First-principles data

According to r2SCAN meta-GGA, IrTi$_6$Ge$_2$ (space group P$\bar{6}$2m) has a worst-axis ρ$_{0λ}$ of 35.1 ×10⁻¹⁶ Ω m².
At the r2SCAN meta-GGA level, AuZr$_3$Hf$_3$Sb$_2$ (space group P$\bar{6}$2m) shows a worst-axis ρ$_{0λ}$ of 83.6 ×10⁻¹⁶ Ω m².
According to r2SCAN meta-GGA, CeCuAl (space group P-62m) has a worst-axis ρ$_{0λ}$ of 53.9 ×10⁻¹⁶ Ω m².
At the r2SCAN meta-GGA level, Ga$_2$CoTa$_6$ (space group P$\bar{6}$2m) shows a worst-axis ρ$_{0λ}$ of 47.0 ×10⁻¹⁶ Ω m².